Simulation summary

1. intermediate of the gas-phase ligand exchange Ru(EtCp)(dmpd) + AlCl3 → Ru(EtCp)Cl + Al(dmpd)Cl2, singlet, with both the old and the new bonds; dmpd: 2,4-dimethylpentadienyl: ωB97X-D3(BJ) entropy minus the summed entropies of the isolated reactants, all at 1 bar and 298 K -179.9 J/(mol K), q_Hirshfeld (first reactant fragment) 0.30 e
2. H-terminated InN(0001), reaction SiH2(g) + H* → SiH3* (insertion in a surface bond) at a surface In atom, θ(H) = 3/4, in-plane cell area 1.30 nm²: r2SCAN+rVV10 (remark: not checked against measurements; a structure isn't fully relaxed) adsorption energy prior to reaction, negative for binding -2.17 eV, reaction energy at the most stable site found, from separated reactants to product -3.18 eV
3. purple plague (space group Fm3̄m), Ru dissolved, element-rich limits at μi = μi(pure element) or where a vacancy formation energy reaches zero, other compounds neglected: RPBE on r2SCAN geometries (remark: the same calculation in r2SCAN missed its lab check; this route is in doubt) activation energy for Al-vacancy-mediated diffusion at equilibrium under Au-rich conditions, referenced to the most stable site 2.88 eV, activation energy for Al-vacancy-mediated diffusion at equilibrium under Al-rich conditions, referenced to the most stable site 5.38 eV
4. Mg on Se's site in free-standing monolayer 2H-WSe2: rev-vdW-DF2 (remark: not checked against measurements) neutral formation energy from hcp Mg and solid Se 3.08 eV
5. H diffusion into the Ru(101̄0) surface, H coverage 14.4 nm⁻² (10 atoms/cell), the most weakly held adatom going from its lowest-energy surface site to its lowest-energy site at depth ≤2.15 Å, the rest remaining adsorbed, no tunneling: RPBE + harmonic transition-state theory on rescaled rev-vdW-DF2 geometries and vibrations (remark: not checked against measurements; the saddle leads to a state with another adatom moved) log10 k (k in s⁻¹) at 200 °C 0.3, log10 k (k in s⁻¹) at 300 °C 2.5, log10 k (k in s⁻¹) at 400 °C 4.1
6. near-interface O vacancy with 2 N substituted for 2 O beside it, for amorphous SiO₂ on amorphous InGaZnO₄, at a depth of 0.3 Å in amorphous SiO₂ from interface 1: r²SCAN (remark: one site in one model; involves a charge at which two N have bonded as N2 or its anion; the defect moves or rebonds away from this site; includes a wider rearrangement of the stack; an unsure charge correction; the same calculation in HSE06 missed its lab check) ε(+4/0) − E_VBM, a-InGaZnO₄ 1.18 eV
7. titanium disilicide (space group Fddd), vanadium at the Ti position, element-rich limits at μi = μi(pure element) or where a vacancy formation energy reaches zero, other compounds neglected: PBEsol on r2SCAN geometries (remark: not checked against measurements) solution energy of V under Ti-rich conditions, relative to bulk V 0.30 eV, solution energy of V under Si-rich conditions, relative to bulk V -1.71 eV
8. gaseous NbF5(NCMe), name: (acetonitrile)pentafluoroniobium: binary-encounter-Bethe (BEB) theory on G0W0 levels//ωB97X-D3(BJ) (remark: not checked against measurements) total EI cross section (15 eV) 0.230 Å², total EI cross section (20 eV) 2.82 Å², total EI cross section (30 eV) 7.80 Å², total EI cross section (50 eV) 13.0 Å², total EI cross section (70 eV) 15.0 Å², total EI cross section (100 eV) 15.9 Å²
9. trimolybdenum silicide (space group Pm3̄n), vacancy-mediated migration of Ni, occupying the Mo lattice site, associated with a missing Mo atom: RPBE on r2SCAN geometries (remark: not checked against measurements) impurity–vacancy binding energy (positive if attractive) 0.39 eV
10. amorphous form of In₂O₃, O atom (bonded to 4 In; 2.78 Å from the defect) at an O vacancy (charge 0; the missing O was bonded to 3 In; nearest metals In at 1.8 Å, In at 2.0 Å, In at 2.6 Å, In at 3.5 Å and In at 3.8 Å): LAK on r2SCAN geometries (remark: such values missed their lab check; a learned potential made the glass; the structure isn't a minimum in HSE06) ¹⁷O QCC (C_Q) 1.94 MHz
11. Au (space group Fm-3m), interstitial C next to a vacancy of Au: r²SCAN point-defect relaxation volume from a 216-site supercell calculation 4.3 Å³, distance from the point-defect atom to the closest gold atom 2.07 Å, d(C–vac) 2.26 Å, Bader charge of the C defect atom -0.42 e
12. copper (space group Fm3̄m), (100) cleavage with Cd replacing Cu atoms at the fracture plane, 3.92 Cd atoms/nm² (1 per 4 primitive surface cells), charge-neutral supercell, cleaved between atomic layers 1.79 Å apart: r²SCAN unrelaxed separation energy at an opening displacement of 0.25 Å 0.222 J m-2, unrelaxed separation energy at an opening displacement of 0.45 Å 0.586 J m-2, unrelaxed separation energy at an opening displacement of 0.56 Å 0.808 J m-2, unrelaxed separation energy at an opening displacement of 0.65 Å 0.990 J m-2, unrelaxed separation energy at an opening displacement of 0.9 Å 1.466 J m-2, unrelaxed separation energy at an opening displacement of 1.4 Å 2.178 J m-2